With LDA, we obtain for La₂NiS₆Si [P4/mmm, no. 123] (under 5 GPa pressure) a density of states within about 0.2 eV of the Fermi level of 0.346 states/eV per atom.
Calculations on Au₂CuSn₃ [C2/m, no. 12] with PBEsol yield a density of states within about 0.4 eV of the Fermi level of 0.386 states/eV per atom.
Calculations on CuLi2F3 [I4/mmm] with PET-MAD-S 1.6 (machine-learned potential) (remark: doubtful: it relaxed to a cell whose proportions differ from the given one's by over 8%) yield a shear modulus (Hill average) of 16.17 GPa, a Young's modulus (Hill average) of 45.42 GPa, an elastic constant C11 of 108.8 GPa, an elastic constant C12 of 72.29 GPa, an elastic constant C13 of 69.00 GPa and an elastic constant C33 of 85.38 GPa.
With PBE0@PBE, we obtain for ordered K₀.₅Li₀.₅TaO₃ [C2, no. 5] (+1% (010) biaxial strain) a calculated smallest direct gap of 6.981 eV.
Calculations on 3R-S₂W [R3m, no. 160] with PET-OMat-S+D3(BJ) (machine-learned potential) yield an energy relative to the trigonal prismatic (2H) structure of 2.20 meV/atom.
With PBEsol, we obtain for Bi₂FeO₆Sc [R3, no. 146] (+2% (112̄0) biaxial strain) a largest spin moment on one atom of 3.938 μB, an energy relative to the unstrained cell of 4.436 meV/atom and a mean in-plane stress, positive in tension of 2.914 GPa.
With PET-OMAD-S (machine-learned potential), we obtain for As₂GaIn₂Sb [P3m1, no. 156] a volume of 28.3 Å³ per atom.
With PET-OMat-S (machine-learned potential), we obtain for AlN₆Sc₂Y₃ [P3m1, no. 156] (under uniaxial strain of +1.2% in the [112̄0] direction) an energy relative to the unstrained cell of 1.342 meV/atom and a uniaxial stress, positive in tension of 2.857 GPa.
Calculations on CO₄Si [P6̄m2, no. 187] with PET-OMat-S (machine-learned potential) yield a volume of 13.5 Å³ per atom.
Calculations on a 2D sheet of Al₂GaIn₃Se₆ with PBEsol+D3(BJ) (remark: doubtful) yield an electron affinity of 4.13 eV.
With MACE-MPA-0 (machine-learned potential), we obtain for In3Al3N2As4 [P3m1] (remark: without LO-TO splitting) a highest zone-center phonon frequency of 618 cm⁻¹.
With PBE+D3(BJ), we obtain for MoRe₃S₅Se₃ [Pm, no. 6] a density of 8.123 g/cm³, a mean distance to the nearest neighbour of 2.417 Å, a lattice constant a of 5.608 Å, a lattice constant b of 3.116 Å, a lattice constant c of 12.30 Å and a β of the conventional cell of 90.35 °.